Calculated properties

When Te substituting for Br (Te(Br)) in tetragonal Br4 K2 Pt1 (P4/mmm, No. 123) (substitution level 1/16) is calculated with TASK (remark: doubtful: the result may have an error that comes from the set-up or the analysis), the largest spin moment on one atom is 0.404 μB.
When a (010) slab of orthorhombic Nb2 O8 Ta1 V1 (Imm2, No. 44) (film 10.2 angstroms in thickness) is calculated with DFT (PBEsol) (remark: not the ground state), the work function is 4.1 eV.
We ran DFT (r2SCAN) on a (100) slab of orthorhombic Mg3 O4 Zn1 (Imm2, No. 44) (film 8.7 angstroms in thickness) and found that its surface energy is 1.3 J/m2.
We ran hybrid DFT (HSE06) on a (100) slab of tetragonal Mn1 Rb1 Se2 (I-4m2, No. 119) (film 7.9 angstroms in thickness) and found that its density of states within about 0.2 eV of the Fermi level is 0.210 states/eV per atom, its spin polarisation near the Fermi level is 100 % and its largest spin moment on one atom is 4.251 μB.